{"compound": "MgH4C4O6", "space_group": "I222", "method": "r2SCAN shifted to the HSE06 gap", "refractive index along the a axis at 589 nm": 1.60, "refractive index along the b axis at 589 nm": 1.71, "refractive index nc at 589 nm": 1.57}
{"compound": "Mg₆Au₅As", "space_group": "Immm", "method": "r²SCAN", "color coordinate L*": 91, "redness (a*)": 0.00, "color parameter b*": 2, "C*ab": 2}
{"compound": "MgMnCu₄Ga₂", "space_group": "P4/mmm", "method": "r²SCAN", "computed VBM–CBM gap [eV]": 0.0}
{"compound": "Mg₃NbFe₈", "space_group": "R3m", "method": "r²SCAN", "formation energy [eV per atom]": 0.1}
{"compound": "Ba₂Pd₂Au₁₅", "space_group": "R3̄m", "method": "r²SCAN", "color coordinate L*": 80, "redness (a*)": 1, "color parameter b*": 9, "C*ab": 9}
{"compound": "CaCd₂Br₆", "space_group": "C2/m", "method": "r2SCAN+rVV10", "principal EFG component Vzz at the Ca site [×10²¹ V/m²]": 0.67, "asymmetry parameter of the electric field gradient at Ca": 0.51, "absolute value of eQV_zz/h at the calcium nucleus [MHz]": 0.661, "maximum calcium nuclear quadrupole resonance (NQR) frequency [MHz]": 0.138, "principal EFG component Vzz at the Cd site [×10²¹ V/m²]": 1.22, "asymmetry parameter of the electric field gradient at Cd": 0.02}
{"compound": "CeAc₂CrO₆", "space_group": "Fm3̄m", "method": "HSE06", "highest Cr on-site moment magnitude within atom-centered spheres [μ_B]": 2.38, "highest Ce on-site moment magnitude within atom-centered spheres [μ_B]": 0.87}
{"compound": "HfZr₈", "space_group": "P6/mmm", "method": "r²SCAN", "remark": "metallic, and in good metals electrons carry most of the heat", "B/G": 1.85, "vl [km s⁻¹]": 4.85, "transverse elastic wave velocity vt [km s⁻¹]": 2.72, "average sound speed v_avg [km s⁻¹]": 3.02, "Debye temperature [K]": 317, "κph,min [W m-1 K-1]": 0.71}
{"compound": "Ta3Nb2In", "space_group": "C2/m", "method": "r²SCAN", "interband part of Im ε(ω) at a photon energy of 0.5 eV": 123, "interband part of Im ε(ω) at a photon energy of 0.75 eV": 72, "interband part of Im ε(ω) at a photon energy of 1 eV": 49, "interband part of Im ε(ω) at a photon energy of 1.25 eV": 38, "interband part of Im ε(ω) at a photon energy of 1.5 eV": 33, "interband part of Im ε(ω) at a photon energy of 2 eV": 23}
{"compound": "Y₂Cr₂C₃", "space_group": "C2/m", "method": "r²SCAN", "⟨q_Bader⟩(Y) [e]": 1.69, "⟨q_Bader⟩(Cr) [e]": 0.99, "⟨q_Bader⟩(C) [e]": -1.79}
{"compound": "LaMg₂PtAu", "space_group": "I4mm", "method": "r²SCAN", "unscreened intraband plasma energy [eV]": 4.84, "lowest principal unscreened plasma frequency [eV]": 4.78, "energy of the lowest plasmon mode [eV]": 10.58, "plasmonic quality factor −ε1/ε2 at 633 nm": 0.66, "solar absorptance αs (opaque) [%]": 32, "light transmittance τv of a 10 nm layer [%]": 38}
{"compound": "Ta₄Ru₅In", "space_group": "P4/mmm", "method": "r²SCAN", "spectral reflectance R(λ) at 450 nm [%]": 53, "spectral reflectance R(λ) at 550 nm [%]": 52, "spectral reflectance R(λ) at 633 nm [%]": 48, "spectral reflectance R(λ) at 650 nm [%]": 48}
{"compound": "VWNi₆", "space_group": "Pmm2", "method": "r²SCAN", "cell volume per atom [Å^3/atom]": 11}
{"compound": "K₄Er₃TmTe₈", "space_group": "R3̄m", "method": "r2SCAN+rVV10 shifted to the HSE06 gap", "long-wavelength index of refraction": 2.49, "clamped-ion dielectric permittivity ε(∞)": 6.22, "n(589 nm)": 2.77, "birefringence in the long-wavelength limit": 0.167, "optical birefringence at 589 nm": 0.295, "E_onset (direct absorption, α = 1/μm) [eV]": 2.98}
{"compound": "VP₂O₇", "space_group": "P1̄", "method": "r2SCAN+U", "minimum P–O interatomic distance [Å]": 1.50, "minimum V–O interatomic distance [Å]": 1.85}
{"compound": "Ag₃Au₄", "space_group": "I4/mmm", "method": "r²SCAN", "⟨q_Bader⟩(Ag) [e]": 0.21, "⟨q_Bader⟩(Au) [e]": -0.16}